When Bi substituting for Se (site 1 of 2) in CdZn5S4Se2 (space group Pm) (1 in 4) is calculated with r2SCAN+D4, the calculated maximum bandgap in the neighbourhood of the Fermi energy is 0.595 eV and the calculated HOMO-LUMO gap is 0.000 eV.

When CdZn7SeTe7 (space group P1) is calculated with DFT (LDA), the calculated maximum bandgap in the neighbourhood of the Fermi energy is 0.839 eV and the calculated HOMO-LUMO gap is 0.839 eV.

We ran BEEF-vdW on the (10-11) surface of SrMg2As2 (space group P-3m1) (13.5 Å film) and found that its specific surface energy is 0.55 J/m2.

When selenium incorporated on the sulfur sublattice (Se_S) (3-fold site) in a sheet of Sc2S3 (1 in 21) is calculated with SevenNet-l3i5 (machine-learned potential), the energy of substitution is 0.32 eV.

We ran DFT-HSE06 on manganese incorporated on the nickel sublattice (Mn_Ni) in NiTa2O6 (space group P4_2/mnm) (1 in 4) and found that its calculated maximum bandgap in the neighbourhood of the Fermi energy is 2.690 eV, its calculated HOMO-LUMO gap is 2.690 eV, its net spin magnetization integrated over the cell is 11 μ_B and its largest on-site spin moment is 4.351 μ_B.

We ran r2SCAN+SOC on titanium incorporated on the hafnium sublattice (Ti_Hf) (next to 9 Au and 1 Pd) in Hf2PdAu3 (space group P4mm) (1 in 8) (remark: doubtful: it includes the strain energy of another functional's geometry) and found that its energy of substitution is 0.47 eV.

We ran DFT-PBEsol on manganese incorporated on the scandium sublattice (Mn_Sc) in AlB2-type ScB2 (1 in 8) and found that its energy of substitution is 1.55 eV.

When palladium incorporated on the lithium sublattice (Pd_Li) in ilmenite-type LiNbO3 (1 in 8) is calculated with DFT-PBEsol, the energy of substitution is 5.06 eV.